DFT results

| formula | symmetry | case | functional | remark | result | experiment |
|---|---|---|---|---|---|---|
| Ge₂Si | I4/mmm | 2D slab, 1 monolayer | rev-vdW-DF2 | - | theoretical E_g 0.00 eV | - |
| TiTaSiGe | Pmmn | (100) face, 3.6-Å-thick slab | GGA-PBEsol | doubtful: it includes the strain energy of another functional's geometry | surface energy 1.98 J/m^2 | - |
| AgCuAl₃ | P3m1 | - | GGA-PBEsol | - | K_0 101 GPa | - |
| w-BN | P6₃mc | (112̄0) face, 10.2-Å-thick slab | r2SCAN meta-GGA | - | electron affinity (EA) 2.34 eV | BN (cubic, F-43m): electron affinity = -0.3 eV |
| IrFe₂Ni | P4/mmm | - | GGA-PBEsol | - | total magnetic moment per atom 1.67 μB/atom | - |
| ordered Ge₁.₅Si₁.₅N₄ | Pm | neutral Si vacancy defect (site 2 of 3), 42 atoms per supercell | GGA-PBE | - | maximum site-projected spin moment 0.640 μB | - |
| Nb₂C | P3̄m1 | vanadium-on-Nb substitution, 1 of 18 replaced | GGA-PBE | - | substitution energy 0.35 eV | - |
| ordered Sn₀.₅Ge₀.₅InO₃ | R3 | - | PBE0@PBE | - | theoretical E_g 2.94 eV | - |
| Sb₆SeTe₈ | Cm | neutral antisite Se on the Te sublattice (site 4 of 5), 30 atoms per supercell, pure elements as reference | PBE+D3(BJ) | - | E_f -0.13 eV | - |
| Sb₂Te₃ | Immm | (010) face, 12.5-Å-thick slab | DFT-LDA | doubtful: it includes the strain energy of another functional's geometry | surface energy 0.37 J/m^2 | - |
| Hf₄CN₂ | I4̄m2 | - | GGA-PBEsol | - | cell volume per atom 13.3 A^3/atom | - |
| ordered Ge₀.₉Si₀.₁ | Cm | neutral Ge vacancy defect (site 5 of 9), 30 atoms per supercell | optB88-vdW | doubtful | total magnetization of the cell 0.219 μB; maximum site-projected spin moment 0.024 μB | - |
| ZnTe | P6₃mc | neutral Zn vacancy defect (site 2 of 2), 32 atoms per supercell | GGA-PBE | - | total magnetization of the cell 0.000 μB; maximum site-projected spin moment 0.000 μB | - |
| MgCaO₂ | R3̄m | (101̄0) face, 3.7-Å-thick slab | GGA-PBEsol | - | VBM depth below vacuum 4.38 eV | - |
| NaBiTi₂O₆ | R3 | Nb-on-Ti substitution (6-fold site), 25% Nb substitution | PW91 | doubtful | total magnetization of the cell 0.202 μB; maximum site-projected spin moment 0.062 μB | - |
| YGaO₃ | C2/m | - | GGA-PBEsol | - | cell volume per atom 13.4 A^3/atom | - |
| Pd3Zn | P63/mmc | neutral H interstitial, 24-atom cell | GGA-PBE | doubtful | DOS within ~0.4 eV of E_F 0.804 states/eV per atom | - |
| Ta₂NbSi₆ | C222 | (001) face, 13.2-Å-thick slab | vdW-DF-C09 | doubtful: it includes the strain energy of another functional's geometry | surface energy 2.87 J/m^2 | - |
| Ti₂Pt₃Se₁₀ | P3̄m1 | - | rev-vdW-DF2 | doubtful: it includes the strain energy of another functional's geometry | ΔE_f -0.65 eV per atom | - |
| Ta₄CN | P3̄m1 | neutral antisite N on the C sublattice, 24 atoms per supercell | r2SCAN meta-GGA | - | DOS within ~0.4 eV of E_F 0.368 states/eV per atom | - |
| ordered W₀.₆Mo₀.₄ | - | (100) surface slab, film thickness ~13 Å, {211}-oriented with respect to the parent cubic axes | GGA-PBE | - | unit-cell parameter a 2.747 Å; lattice constant b 4.486 Å; mean nearest-neighbour (NN) spacing 2.645 Å; vertical distance between the top and bottom atoms 11.30 Å | - |
| Sn₃GeSi₈ | C2 | - | r2SCAN meta-GGA | - | ΔE_f 0.12 eV per atom | - |
| MgHgZnS₃ | P3m1 | (112̄0) face, 7.9-Å-thick slab | PET-OMAD-S+D3(BJ) (machine-learned potential) | - | surface energy 0.63 J/m^2 | - |
| EuO | - | (110) surface slab, thickness ≈ 9 Å, Ce substituted for the outermost Eu | GGA-PBEsol | - | total magnetic moment per atom 2.38 μB/atom | - |
| ordered Ge₀.₁₂₅Sn₀.₈₇₅ | P4̄3m | P-on-Ge substitution, 1 of 4 replaced | GGA-PBE | - | unit-cell parameter a 6.546 Å; mean dopant–neighbour distance over the 4 closest atoms 2.702 Å; per-atom volume change ΔV/V_0 -0.078 % | - |
| In3AlPSb3 | Amm2 | - | PBEsol0 | doubtful: the run may have ended in a false, metastable or unconverged electronic or spin state | theoretical E_g 0.18 eV | - |
| WFe₂Al | Fm3̄m | (110) face, 6.2-Å-thick slab | r2SCAN meta-GGA | not the ground state | total magnetic moment per atom 0.61 μB/atom | - |
| K₄PCl | R3̄m | C-on-P substitution, 1 of 4 replaced | r2SCAN meta-GGA | - | substitution energy 5.83 eV | - |
| Sb2S2BrI | Pmn21 | - | PBE+D3(BJ) | - | unit-cell parameter a 3.995 Å; lattice constant b 8.366 Å; unit-cell edge length c 9.853 Å; volumetric mass density 5.189 g/cm³; mean nearest-neighbour (NN) spacing 2.682 Å; average spacing between neighboring layers 8.366 Å | - |
| ZrAgGe | I4/mmm | (001) face, 7.2-Å-thick slab | GGA-PBE | - | E_vac − E_F 3.79 eV | - |
| In₂Ga₃AlN₆ | P3m1 | C-on-N substitution (site 6 of 6), 1 of 24 replaced | r2SCAN+D3(BJ) | doubtful: the moment doesn't fit the electron count, so bands are partly filled on this k-mesh | theoretical max. energy gap near E_F 0.690 eV; theoretical energy gap between occupied and unoccupied states 0.000 eV | - |
| MnO | R3̄m | neutral Li interstitial, 28 atoms per supercell | LDA+U | doubtful | total magnetization of the cell 0.310 μB; maximum site-projected spin moment 3.998 μB | - |